First-principles data

compound, space group, case, theory, remark, result
diamond cubic Si, Fd-3m, "Cu in an interstitial position adjacent to a substitutional Ge atom, charge +1, atom: Cu with 9 Si at 2.41 to 2.76 Å and 1 Ge at 2.78 Å, part of the defect", HSE06 ΔSCF on r2SCAN geometries, "such values missed their lab check, which had only other elements; one k-point can split like atoms by about 0.3 eV", core-level Cu 2p binding-energy shift (relative to interstitial Cu at charge +1) -0.03 eV
cuprite Cu2O, -, "O monovacancy adjacent to a Cl substitutional on O, charge +1, atom: Cu with 1 Cl at 2.28 Å and 3 Cu at 2.38 to 2.39 Å, 1.2 Å from the defect", HSE06 ΔSCF on r2SCAN geometries, "such values missed their lab check, which had only other elements", core-level Cu 2p binding-energy shift (relative to the perfect crystal) 0.97 eV